Calculated properties

We ran PBEsol on HSE06 geometries on carbon at the oxygen position next to titanium at the hafnium position in orthorhombic hafnium oxide in Pca21 (charge -1, spin 1/2, on the O site with 3 Hf at a mean 2.10 Å, about C1 symmetry, nucleus: Hf with 6 O at 2.03 to 2.29 Å and 1 C at 2.25 Å, 2.25 Å from the atom with the most spin) (remark: hardly checked against measurements for such a metal; this charge is never the stable one; the electron may be partly the host's own; the isotropic part lacks core polarization) and found that its ¹⁷⁷Hf Fermi contact hyperfine interaction is -3.39 MHz and its ¹⁷⁷Hf anisotropic hyperfine parameter b (A∥ = a + 2b) is 1.19 MHz.